alpha-B2O3: theory against experiment

Density
- calculated, derived from the RPA on the volume (on r²SCAN's orbitals): 2.55 g/cm³
- calculated, DFT (r2SCAN): 2.53 g/cm³
- calculated, r²SCAN+U: 2.52 g/cm³
- calculated, PBE0: 2.43 g/cm³
- calculated, HSEsol: 2.58 g/cm³
- calculated, r²SCANh: 2.55 g/cm³
- calculated, r²SCAN0: 2.57 g/cm³
- calculated, r²SCAN+rVV10: 2.6 g/cm³
- calculated, hybrid DFT (HSE06): 2.42 g/cm³
- calculated, DFT (PBEsol): 2.536 g/cm³
- experiment: 2.56 g/cm³ (B2O3-I (hexagonal))

Band gap
- calculated, GW (G0W0@HSE06): 10.78 eV
- calculated, PBE0@PBE: 9.29 eV
- calculated, DFT (PBEsol): 6.34 eV
- calculated, DFT (r2SCAN): 7.35 eV
- calculated, r²SCAN+rVV10: 7.38 eV
- calculated, r²SCAN0: 9.90 eV
- calculated, HSEsol: 8.44 eV
- calculated, DFT (PBE): 6.32 eV
- calculated, r²SCANh: 8.37 eV
- calculated, DFT (LDA): 6.38 eV
- calculated, GLLB-SC: 10.94 eV
- calculated, PBE0: 9.18 eV
- calculated, hybrid DFT (HSE06): 8.46 eV
- calculated, GW (G0W0@r²SCAN): 10.29 eV
- experiment: 9.0 eV (α, hexagonal)